DFT results

compound  symmetry  case  theory  result
PdGeS₃  -  Fe dopant on a Pd site (Fe_Pd) in a sheet, on 1 of 4 sublattice sites  hybrid DFT (HSE06)  theoretical gap between the highest occupied and lowest unoccupied levels 1.335 eV
monoclinic V₃Zn₂O₈  C2/m, No. 12  neutral vanadium-on-Zn antisite defect, calculated in a cell of 26 atoms  DFT (r2SCAN)  theoretical gap between the highest occupied and lowest unoccupied levels 0.107 eV
Nb3Al2C  P4132  Co substituting for Nb, 1 in 12  hybrid DFT (HSE06)  theoretical gap between the highest occupied and lowest unoccupied levels 0.000 eV
hexagonal ZnKP  P6₃/mmc, No. 194  Ge dopant on a P site (Ge_P), on 1 of 8 sublattice sites  hybrid DFT (HSE06)  theoretical gap between the highest occupied and lowest unoccupied levels 0.000 eV
rhombohedral GaCrV₂O₆  R3, No. 146  Pb dopant on a vanadium site (Pb_V) (site 1 of 2), on 1 of 8 sublattice sites  hybrid DFT (HSE06)  theoretical gap between the highest occupied and lowest unoccupied levels 0.937 eV; total magnetic moment per cell 1 Bohr magnetons; maximum local spin moment 2.546 Bohr magnetons
MgCoCrS4  Imma  Nb substituting for Cr, 1 in 4  PBEsol+U  theoretical gap between the highest occupied and lowest unoccupied levels 0.000 eV
beta-magnesium molybdate  C2/m, No. 12  Au dopant on a Mg site (Au_Mg) (site 2 of 2), on 1 of 4 sublattice sites  BLYP  theoretical gap between the highest occupied and lowest unoccupied levels 0.476 eV
triclinic V₂BaP₄O₁₄  P-1, No. 2  Sn dopant on a vanadium site (Sn_V), on 1 of 4 sublattice sites  HSE12s  theoretical gap between the highest occupied and lowest unoccupied levels 0.315 eV; total magnetic moment per cell 7 Bohr magnetons; maximum local spin moment 2.293 Bohr magnetons
monoclinic SnHgCu₂SSe₃  Cm, No. 8  As dopant on a Se site (As_Se) (site 1 of 2), on 1 of 12 sublattice sites  hybrid DFT (HSE06)  theoretical gap between the highest occupied and lowest unoccupied levels 0.000 eV
hexagonal WSi2  P6222  Ru substituting for Si, 5.56% Ru  WC  theoretical gap between the highest occupied and lowest unoccupied levels 0.000 eV
cubic GaCu₄La  F-43m, No. 216  Au dopant on a Cu site (Au_Cu), on 1 of 16 sublattice sites  optPBE-vdW  theoretical gap between the highest occupied and lowest unoccupied levels 0.110 eV
tetragonal AgLiCl₂  P-4m2, No. 115  Te dopant on a Cl site (Te_Cl), on 1 of 16 sublattice sites  r²SCAN0  theoretical gap between the highest occupied and lowest unoccupied levels 2.471 eV; total magnetic moment per cell 1 Bohr magnetons; maximum local spin moment 0.447 Bohr magnetons
tetragonal SnHgCu₂Te₄  I-42m, No. 121  Li dopant on a Hg site (Li_Hg), on 1 of 5 sublattice sites  optB86b-vdW  theoretical gap between the highest occupied and lowest unoccupied levels 0.000 eV
rhombohedral AlGa₇AsSb₇  R3m, No. 160  neutral Sb-on-Ga antisite defect (Sb_Ga) (site 6 of 7), calculated in a cell of 48 atoms  DFT (PBEsol)  theoretical gap between the highest occupied and lowest unoccupied levels 0.000 eV
SrPb2Ti3O9  Pm  neutral Pb vacancy (site 1 of 2), 30-atom cell  MS-B86bl  theoretical gap between the highest occupied and lowest unoccupied levels 1.032 eV
RbNaPtAs2  Cmcm  Se substituting for As, 1 in 16  r²SCAN+rVV10  theoretical gap between the highest occupied and lowest unoccupied levels 0.000 eV